Calculated properties

We ran PBEsol + Landauer transport on the Σ67 (337)[1-10] symmetric tilt grain boundary in fcc Cu (remark: the same calculation in r2SCAN missed its lab check; a lower structure may exist; may depend on the cell's size; the boundary changed form in its last relaxation) and found that its specific resistance is 0.0922 fΩ m², its mean reflection coefficient for electrons is 9.47 % and its ballistic Landauer conductance per unit area is 1.026 ×10¹⁵ S/m².
We ran one-shot HSE06 on r2SCAN+rVV10 orbitals and geometries on a free-standing (-111) film of 6 cation layers cut from monoclinic (P21/c) HfO2 (bare, doped with 1 Be for Hf and 1 O vacancy per 44 Å² cell, dopants in the outermost cation layer) (remark: not checked against measurements; the k-mesh can miss a band edge) and found that its ionization energy of the surface near the dopants is 7.84 eV, its ionisation energy of the far face is 7.52 eV, its χ (dopant-side surface) is 2.50 eV, its E_EA at the face opposite the dopant side is 2.18 eV and its calculated E_g (counting any surface states) is 5.34 eV.
When W at the Rh/TiN coincidence phase boundary with (111) planes facing each other and N-terminated TiN (one solute per 1.00 nm² of interface, lattice-matched at 16:13 surface cells with a 13.9° twist, mismatch strain of -0.4% and -0.4% taken up by TiN) is calculated with PBEsol (remark: the same calculation in r2SCAN missed its lab check; an idealized interface, with no sites tried inside the TiN), the effect of solute on work of separation, per solute atom, Rice-Wang (positive = cohesion-enhancing, negative = embrittling), TiN-side fracture surface carrying the solute is 0.43 eV.
We ran ωB97X-D3(BJ) on the pre-reactive complex for the oxidative addition reaction Rh(CH2CHCH2)(CO) + H2O → RhH(CH2CHCH2)(OH)(CO) in the gas phase (singlet spin state) and found that its entropy minus the summed entropies of the isolated reactants, all at 1 bar and 298 K is -135.2 J/(mol K) and its Hirshfeld partial charge summed over the first reactant's atoms is -0.17 e.
We ran r2SCAN on substitutional Mn on the Ru site at the Σ3 (111)[1-10] symmetric tilt grain boundary of CsCl-type RuAl (lowest-energy site, one solute atom per 0.62 nm²) and found that its smallest Mn-Ru spacing around the Mn solute is 2.33 Å, its smallest Mn-Al spacing around the Mn solute is 2.54 Å, its Bader partial charge of the Mn impurity atom is 0.04 e, its on-site moment of the Mn solute by Hirshfeld population analysis is 3.07 Bohr magnetons and its Voronoi volume of the Mn solute is 13.6 Å3.
We ran ωB97M-V/C-PCM//B3LYP-D4 with no outer waters on the aqueous half-reaction [VO2Cl(OH)]⁻ + H2O + H⁺ + e⁻ ⇌ [VOCl(OH)2(H2O)]⁻ (remark: the same calculation in ωB97M-V/SMD missed its lab check) and found that its E° vs SHE is 0.59 V.
When the aqueous conversion of [Zn(SO4)(H2O)5] (octahedral, singlet, ligand bound by 1 sulfuryl O) to [Zn(SO4)(H2O)4] (trigonal bipyramidal, singlet, ligand bound by 1 sulfuryl O) (balanced by liquid water; ligand, in any protonation state: sulfate) is calculated with LC-ωPBE-D3(BJ)/SMD//B3LYP-D4 with no outer waters (remark: not checked against measurements), the standard-state Gibbs free energy change (25 °C) is 3.0 kJ/mol.
We ran r2SCAN on an extra Zn atom in organosilicate low-k glass (SiCOH) with one methyl group bonded to each Si (q = +2, ensemble mean over amorphous models, lowest-energy site in each) (remark: this method missed its lab check; the glass is a bond-switching model) and found that its d_min(Zn–X), X = any neighbouring atom is 1.97 Å.
When the gas-phase dissociative ionization e⁻ + NHiPr → NiPr + H⁺ + 2 e⁻ (parent molecule: isopropylaminyl radical) is calculated with PBE0-D3(BJ)//ωB97X-D3(BJ) (remark: not checked against measurements), the reaction threshold energy from thermochemistry at 0 K is 17.19 eV.
We ran r2SCAN ΔSCF on r2SCAN+rVV10 geometries on a C atom (in a molecule with no bond to the surface; bonded to 3 H and C; one of 2 alike) of intact adsorbed Ru(EtCp)2 on bare NiAl(110) (coverage 1.08 per nm²) (remark: not checked against measurements) and found that its initial-state part of the C 1s shift (relative to C bonded to 3 H and C in gaseous Ru(EtCp)2, after adding the adsorbate-free surface's work function) is 0.42 eV.
When Gd,Nb co-doped antipolar orthorhombic Pbca HfO2 with 12.5% Gd and 12.5% Nb on the cation sites (zero stress, one Hf24Gd4Nb4O64 special quasirandom structure (SQS)) is calculated with LDA (remark: not checked against measurements), the pseudocubic short-axis length is 4.980 Å, the intermediate pseudocubic lattice parameter is 5.034 Å and the longest pseudocubic lattice constant is 5.197 Å.
When the reaction Cl* + AsH3 → AsH2* + HCl on Si0.5Ge0.5(100)-(2×1), with one Cl on each dimer atom (1.22 nm² cell) is calculated with rev-vdW-DF2//r2SCAN+rVV10 (remark: not checked against measurements; one random arrangement of the alloy), the final-state energy with products adsorbed, relative to reactants at infinite separation is 0.26 eV, the ΔE_rxn (separated reactants → separated products) is 0.24 eV and the desorption energy of the gaseous by-product is -0.02 eV.
When gaseous MoCp(NH2)2 (name: diamido(cyclopentadienyl)molybdenum) is calculated with B2GP-PLYP-D3(BJ)//ωB97X-D3(BJ) (remark: not checked against measurements; a ground state's spin is unsure), the IE_ad is 5.79 eV, the vertical EA is 0.30 eV, the adiabatic electron affinity (AEA) is 0.48 eV and the anion VDE is 0.50 eV.
We ran B3LYP-D4/C-PCM with no outer waters on Ti(C3H2O4)(OH)3(H2O)⁻ (aq) (distorted octahedral, singlet, ligand bound by 2 carboxyl O; ligand, in any protonation state: malonate) and found that its shortest Ti–O(carboxyl) bond length is 2.036 Å, its longest bond distance between Ti and a carboxyl O of the ligand is 2.057 Å, its shortest Ti–OH bond length is 1.846 Å, its maximum Ti–OH bond distance is 1.860 Å and its Ti–OH2 bond length is 2.312 Å.
When HF2⁻-mediated Si–Ge bond scission in the SiGe model cluster SiH2(OH)-Ge(SiH3)3 in water (3 additional explicit water molecules, 1 M etchant, associative mechanism) is calculated with PBE0-D3(BJ)/SMD//B3LYP-D4 (remark: this method missed its lab check; rough, as its top isn't a saddle; ωB97M-V's barriers for Ge and SiGe are far above those from measured etch rates), the ΔG‡(25 °C, largest rise from reactants or any earlier minimum) is 67.9 kJ/mol and the base-10 logarithm of the per-bond Eyring rate in s⁻¹ at 25 °C and an etchant concentration of 1 mol L⁻¹ is 0.9.
We ran r2SCAN on a Mn substitutional on C in 4H-silicon carbide (Wyckoff 2a site, 4-fold coordinated by Si, mean neighbour distance 1.89 Å) and found that its closest manganese–silicon distance, charge state -1 is 2.04 Å and its off-center displacement of Mn (charge state -1) is 1.11 Å.
When a free-standing 0.63 nm diameter [001] nanowire of MoSi2 (I4/mmm) (18 atoms per repeat, as Mo6Si12) is calculated with RPBE on rescaled r2SCAN geometries (remark: this method missed its lab check on elements' work functions), the WF is 4.32 eV.
We ran r2SCAN+rVV10 on pseudomorphic Mo/Ru(0001) and found that its algebraically smaller principal coherency strain vs the film's own bcc (110) (tensile positive, compressive negative) is -14.2 %, its maximum principal misfit strain against its own bcc (110) plane (positive in tension) is 5.1 % and its ε_xx = ε_yy relative to fcc (111) at equal atomic volume (positive = tension) is -3.7 %.
We ran r2SCAN on diffusion of the Cu self-interstitial along the (112)[1-10] symmetric tilt grain boundary in θ-CuAl2 (remark: not checked against measurements) and found that its defect segregation energy with respect to bulk CuAl2 (negative = bound) is -1.24 eV.
When the reaction O-H* + HfCl4 → O-HfCl3* + HCl at a full inhibitor layer of butanal (bound by butanal + H* → C4H9O*; 3.0 per nm²), less one molecule per cell, on hydroxylated m-ZrO2(-111) with 4.5 bridging OH/nm² (1.33 nm² periodic slab, gas held at 10 Pa) is calculated with transition-state theory on optB88-vdW//r2SCAN+rVV10 (remark: not checked against measurements; from a constrained structure, not a true saddle; the true top may be higher; with estimated vibrations), the Arrhenius activation energy for reaction from the adsorbed state (250 °C) is 0.50 eV, the log10(k/s⁻¹) from the adsorbed state at 250 °C is 8.3 and the decadic logarithm of the reaction probability per incident molecule at 250 °C is 0.0.
We ran ωB97X-D3(BJ) on gaseous BH2(CO) (name: carbonyldihydridoboron) and found that its Hirshfeld charge of the boron atom is 0.04 e, its Hirshfeld partial charge on each hydrogen atom is -0.04 e, its charge on the carbonyl ligand from Hirshfeld population analysis is 0.03 e, its Hirshfeld spin population on the B atom is 0.42, its Hirshfeld spin population on each H atom is 0.02 and its Hirshfeld spin population of the CO ligand is 0.54.
We ran r2SCAN on a Ga atom (bonded to 5 O; to 4 O without the defect; 3.81 Å from the defect) at an O vacancy holding two H (charge +2; as one H on metal and a hydroxyl; the missing O was bonded to 1 In, 1 Ga and 2 Zn; nearest metals Ga at 1.8 Å, Zn at 2.1 Å, In at 2.3 Å, Zn at 2.5 Å and Zn at 3.3 Å) in a-InGaZnO4 cooled at a rate of 270 × 10¹² K/s (remark: not checked against measurements; a learned potential made the glass; without the cell's charged background, about 0.2 eV higher per unit of positive charge; with the core hole its sign may differ) and found that its Ga 1s BE shift (initial state only) vs. mean Ga BE of the defect-free film is 0.09 eV and its initial-state ΔBE(Ga 1s) vs. the same atom without the defect is 0.17 eV.
We ran RPBE on P substituting for Si at the coincidence interface of C54 TiSi2(001) with Ru(0001) (one solute atom every 0.79 nm², ruthenium strained 2% and 1.4% to fit a 1:3 ratio of surface cells at 29.9° rotation, in the setting with a shortest and c longest) (remark: the same calculation in r2SCAN missed its lab check; an idealized interface, with no sites tried inside the Ru; the conductor would break within itself first) and found that its effect of solute on work of separation, per solute atom, Rice-Wang (positive = cohesion-enhancing, negative = embrittling), TiSi2-side fracture surface carrying the solute is -0.36 eV.
When Si–F bond breaking by H3PO4-assisted water attack on the Si(OSiH3)3–F cluster model of fluorinated SiO2 in aqueous media (3 additional explicit water molecules, 1 M etchant, associative mechanism) is calculated with r2SCAN-D4/SMD//B3LYP-D4 (remark: this method missed its lab check), the complexation free energy at 25 °C (reactant complex minus separated reactants) is 30.8 kJ/mol, the free energy of the Si–O bond-forming transition state TS1 relative to the isolated reactants at 25 °C is 53.8 kJ/mol, the Gibbs free energy of the first intermediate (adduct) relative to the separated reactants at 25 °C is 46.9 kJ/mol, the Gibbs energy ΔG at 25 °C of transition state 3 (silicon–fluorine bond cleavage accompanied by hydrogen transfer) referenced to infinitely separated reactants is 62.8 kJ/mol and the Gibbs free energy of the product complex relative to the separated reactants at 25 °C is 32.7 kJ/mol.
When a lone Ni adatom on Ni(111) strained biaxially by −1.5% is calculated with RPBE (remark: the same calculation in r2SCAN+rVV10 missed its lab check on metal adatoms), the adsorption energy relative to the free atom (negative = bound) is -3.116 eV.
When the gas-phase reaction V(OtBu)4 + NH3 → V(NH2)(OtBu)3 + tBuOH is calculated with PBE0-D3(BJ) (remark: not checked against measurements; the barrier from the reactants' complex may be much higher), the one-step barrier height in enthalpy at 298 K with respect to the free reactants is 76.8 kJ/mol and the activation entropy ΔS‡ at 298 K and 1 bar, elementary step, referenced to the isolated reactants is -159 J/(mol K).
We ran PBE0-D3(BJ)//ωB97X-D3(BJ) on gaseous SF3 (name: sulfur trifluoride) and found that its IE_ad is 8.45 eV.
When a Ga atom (bonded to 6 O; 3.27 Å from the defect) at an O vacancy holding two H (charge +2; as one H on metal and a hydroxyl; the missing O was bonded to 3 Ga; nearest metals Ga at 1.8 Å, Ga at 1.8 Å, Ga at 2.6 Å, Ga at 3.1 Å and Ga at 3.5 Å) in am-Ga2O3 is calculated with LAK on r2SCAN geometries (remark: such values missed their lab check; a learned potential made the glass), the ⁷¹Ga C_Q is 7.3 MHz.
When gaseous As(tBu)Cl2⁻ (doublet, anion of: (tert-butyl)dichloroarsine) is calculated with ωB97X-D3(BJ), the ZPVE is 3.367 eV.
When a Fe substitutional on Ga in wurtzite gallium nitride (P63mc, #186) (charge -1, spin 2, about Cs symmetry, nucleus: Ga with 4 N at 1.92 to 1.96 Å, 3.15 Å from the atom with the most spin) is calculated with r2SCAN on HSE06 geometries, the ⁶⁹Ga nuclear quadrupole coupling eQV_zz/h is -9.43 MHz and the Voronoi spin population of the atom is 0.008 electrons.
When a surface Ru atom (bonded to O and 9 Ru, and to Cl of the adsorbate; 1.1 Å below the adsorbate-free surface's top heavy atom; one of 6 alike) beside reacted GaCl3 (split into ClGa (on Ru) and 2 × Cl (on Ru)) on Ru(0001)-p(2×2)-O (θ = 1/4, hcp sites) (adsorbed at an areal density of 0.99/nm²) is calculated with PBEsol ΔSCF on r2SCAN+rVV10 geometries (remark: its lab check passed, but had no case like this; other products may be lower), the BE(Ru 3d5/2) relative to the Fermi edge with single-line experimental calibration is 280.24 eV and the Ru 3d5/2 binding energy shift relative to the substrate peak is 0.25 eV.
When the gas-phase dissociative ionization e⁻ + HfPh(OMe)3 → HfPh(OMe)2 + OCH3⁺ (rearranged) + 2 e⁻ is calculated with B2GP-PLYP-D3(BJ)//ωB97X-D3(BJ) (remark: not checked against measurements), the reaction threshold energy from thermochemistry at 0 K is 12.61 eV.